| crystal | space group | case | theory | remark | isotropic part of the fluorine-19 hyperfine coupling [MHz] | ¹⁹F dipolar hyperfine coupling T (A∥ = A_iso + 2T) [MHz] |
|---|---|---|---|---|---|---|
| monoclinic ZrO2 | P21/c | Ga on Zr's site next to interstitial F, charge -1, spin 1/2, about C1 symmetry, nucleus: F with 3 Zr at 2.15 to 2.68 Å and 3 O at 2.38 to 2.45 Å, part of the defect, 2.38 Å from the atom with the most spin | r²SCAN on HSE06 geometries | this charge is never the stable one; in a test radical the isotropic part was over 25% off the all-electron value | -7.51 | -3.23 |
| α-Al₂O₃ | - | (F_O–Cl_O) defect complex, charge -1, spin 1/2, about C1 symmetry, nucleus: F with 3 Al at 1.80 to 2.03 Å and 1 O at 2.06 Å, part of the defect, 1.8 Å from the atom with the most spin | r²SCAN on HSE06 geometries | this charge is never the stable one; in a test radical the isotropic part was over 25% off the all-electron value | 39.3 | 56.5 |
| zircon-type HfO₄Si | - | (Hᵢ–F_O) defect complex, charge +1, spin 1/2, about C1 symmetry, nucleus: F with 1 Si at 1.70 Å and 2 Hf at 2.28 to 2.60 Å, part of the defect, 2.01 Å from the atom with the most spin | HSE06 | this charge is never the stable one; in a test radical the isotropic part was over 25% off the all-electron value | 405 | 115 |
| anatase (O₂Ti) | - | (N_O–F_O) defect complex, charge +1, spin 1/2, about Cs symmetry, nucleus: F with 3 Ti at 2.05 to 2.26 Å, part of the defect, 2.54 Å from the atom with the most spin | HSE06 | this charge is never the stable one; in a test radical the isotropic part was over 25% off the all-electron value | -9.21 | -4.37 |